Computed values

α-aluminium oxide [R-3c], sodium dopant on an aluminum site, charge state -2 by HSE06 → on-site IFC of Na (softest axis) 9.2 eV/Å², on-site IFC of Na (intermediate axis) 15.1 eV/Å², largest eigenvalue of the on-site force-constant matrix of Na 15.1 eV/Å²
gallium monoarsenide, sodium interstitial, charge state +1 by HSE06 → isotropic on-site force constant of Na 6.0 eV/Å²
c-boron monoarsenide, sodium interstitial, charge state +1 by PBEsol → isotropic on-site force constant of Na 15.4 eV/Å²
aluminium nitride, sodium interstitial, charge state +1 by PBEsol → on-site IFC of Na (softest axis) 13.7 eV/Å², on-site IFC of Na (intermediate axis) 19.1 eV/Å², largest eigenvalue of the on-site force-constant matrix of Na 19.1 eV/Å²